A (100) thin film of ordered W0.5Mo0.5Si2 (about 8 Å thick ({001} on the underlying tetragonal axes), with As for the outermost Si) was studied in PBE, where its mean nearest-neighbour (NN) spacing equals 2.629 Å, its geometric thickness (center to center of the outermost atoms) equals 6.849 Å and its substituent–host nearest-neighbor distance in the film equals 2.698 Å.